Calculated properties

When the Ru_{Ga} defect in wurtzite GaN (charge 0, spin 1/2, about Cs symmetry, nucleus: Ga with 4 N at 1.94 to 1.96 Å, 3.11 Å from the atom with the most spin, mean of 2 alike) is calculated with PBEsol on HSE06 geometries, the ⁶⁹Ga quadrupole coupling constant is -4.58 MHz and the ∫(ρ↑ − ρ↓) dV over the atom's Voronoi cell is 0.001 electrons.